Simulation summary

Within HSE12, the (10-11) surface of Li2CaAg2P2 (R-3m) (10.9 Å film) is found to have a theoretical band gap of 1.13 eV.